First-principles data

| Crystal | Functional | Remark | Result | experiment |
|---|---|---|---|---|
| Ga$_{0.3125}$In$_{0.6875}$Sb/InSb heterojunction, coherently strained to (001)-oriented InP$_{0.0625}$Sb$_{0.9375}$ | HSE06+SOC | a layer has next to no gap | electron barrier from the first layer into the second 0.112 eV; hole barrier from the first layer into the second 0.040 eV; calculated first layer's gap -0.055 eV; calculated second layer's gap 0.097 eV | - |
| tetragonal AlInAs$_2$(100) [zincblende (110)] covered by tetragonal TiAl(110) | r2SCAN+rVV10 | - | shortest distance across 2.60 Å; interface dipole -0.19 eV | - |
| Ca(111)–C-terminated WC(0001) interface | r2SCAN+rVV10 | - | work of separation 3.92 J/m²; work of adhesion (at most twice the metal's surface energy) 1.12 J/m²; contact angle 0 degrees; spacing 1.63 Å | - |
| hexagonal InGaO$_3$(11-20) covered by cubic RbH(100) | r2SCAN+rVV10 | - | work of separation 1.24 J/m²; shortest distance across 1.85 Å; interface dipole -2.33 eV | - |
| amorphous SiO$_2$/largely crystalline HfO$_2$ stack with an Ag–Ti oxide layer, 75% Ag and 25% Ti | r2SCAN with HSE06's opening | a learned potential made the glass | calculated slab gap 3.322 eV | - |
| monolayer MoS2 on Ti3C2Cl2 | r2SCAN+rVV10 with HSE06 band edges | this method failed a lab check: a barrier's change between two contacts, against spectra | electron barrier 0.483 eV; hole barrier 1.595 eV | - |
| Al(111)–MoO$_2$(−101) interface | r2SCAN+rVV10 | - | spacing 1.40 Å | - |
| orthorhombic Mo$_2$C(101) deposited on cubic Rb$_2$TeCl$_6$(111) | r2SCAN+rVV10 with HSE06 band edges | this method failed a lab check: a barrier's change between two metals on one substrate | electron barrier 1.14 eV; hole barrier 1.93 eV | - |
| R-3m Ti5Al2C3(0001) on P63/mmc RhTe(10-10) | r2SCAN+rVV10 | - | work of separation 3.56 J/m²; shortest distance across 2.49 Å; contact potential -0.03 eV | - |
| anti-Ruddlesden–Popper Ca$_4$Bi$_2$O(001) covered by L10 NbIr(101) | r2SCAN+rVV10 | this method failed a lab check: work of separation | work of separation 1.93 J/m² | - |
| film of cubic BaF$_2$(111) on tetragonal WO$_3$(001) | r2SCAN+rVV10 with HSE06 band edges | - | valence offset (film less substrate) -0.29 eV; conduction offset (film less substrate) 6.88 eV | - |
| anti-Ruddlesden–Popper Ca$_4$Bi$_2$O(001) covered by InSe(0001) [P6$_3$/mmc] | r2SCAN+rVV10 | - | work of separation 0.35 J/m²; shortest distance across 3.34 Å; interface dipole 0.37 eV | - |
| tetragonal Sn(101) covered by CrB-type TaB(001) | r2SCAN+rVV10 | - | work of separation 2.61 J/m²; shortest distance across 2.28 Å; contact potential -0.41 eV | - |
| cubic SiGe(110) covered by orthorhombic Pb$_3$O$_4$(100) | r2SCAN+rVV10 | - | work of separation 2.29 J/m²; shortest distance across 1.62 Å; interface dipole 0.20 eV | - |
| cubic AlP(110) covered by β′-NbRu(101) | r2SCAN+rVV10 | this method failed a lab check: work of separation | work of separation 2.80 J/m² | - |
| rhombohedral Al$_2$O$_3$(0001) covered by pyrite-type RuTe$_2$(111) | r2SCAN+rVV10 | - | work of separation 0.58 J/m²; shortest distance across 2.79 Å; interface dipole -1.06 eV | - |
| Al$_{0.375}$Ga$_{0.625}$As$_{0.9375}$P$_{0.0625}$/AlAs heterojunction, coherently strained to (001)-oriented GaAs | HSE06+SOC | - | electron barrier from the first layer into the second -0.234 eV; hole barrier from the first layer into the second 0.347 eV; calculated first layer's gap 1.858 eV; calculated second layer's gap 1.971 eV | - |
| film of tetragonal AgGaSe$_2$(103) on tetragonal CuInSe$_2$(103), coincidence cell 2 | HSE | not checked against measurements | valence offset (film less substrate) -0.39 eV; conduction offset (film less substrate) 0.27 eV | - |
| cubic BeSe(110) covered by tetragonal CuBSe$_2$(101) | r2SCAN+rVV10 | - | work of separation 0.38 J/m²; shortest distance across 2.29 Å; interface dipole 0.19 eV | - |
| Pnma Ni2Si(001) on P4/nmm LaCuOSe(100) | r2SCAN+rVV10 | - | shortest distance across 1.71 Å; interface dipole 1.04 eV | - |
| In(101) on PbF2(111) (fluorite structure) | r2SCAN+rVV10 | - | spacing 2.57 Å | - |
| film of Ca on c-BN(110) | r2SCAN with HSE06 band edges | this method failed its lab check | electron barrier 1.96 eV; hole barrier 3.82 eV | - |
| Fm-3m BaS(100) on F-43m YNiBi(100) | r2SCAN+rVV10 | - | work of separation 1.32 J/m²; shortest distance across 2.46 Å; interface dipole -1.79 eV | - |
| Ni(001)–anatase-structured TiO$_2$(101) interface | r2SCAN+rVV10 | this method failed a lab check: a work of adhesion's change between two substrates | work of separation 1.44 J/m²; work of adhesion (at most twice the metal's surface energy) 1.44 J/m²; contact angle 120 degrees | Ni on TiO2: work of adhesion 1.76 J/m² (liquid metal, sessile drop) |